We ran ωB97M-V/SMD//B3LYP-D4 on the transition state in the aqueous cleavage of the Zr-N bond of ZrF3-NH2 (a cluster model of the oxidised surface of a nitride of Zr) by water (3 further explicit waters, in pure water, hydrolysis; at this point: Zr-N breaks) and found that its Zr-N Wiberg bond order (bond to the leaving group) is 0.11, its intrinsic atomic orbital charge on the central Zr is 1.82 e and its intrinsic atomic orbital charge on the leaving N is -0.84 e.